Computed values

## Li2MnS2 (Ibam)
r²SCAN results
3d orbital population per Mn atom (occupied states): 5.4
occupied Mn 3d band centre relative to the VBM: -2.43 eV
3p orbital population per S atom (occupied states): 5.2
occupied S 3p band centre relative to the VBM: -2.65 eV

## MgZn2In (Amm2)
r²SCAN results
D(E_F): 0.27 per eV per atom